ReWTe2 (Pm), pair: Re W / a learned potential / MLIP-predicted minimum pair-swap energy ΔE_swap -0.03 eV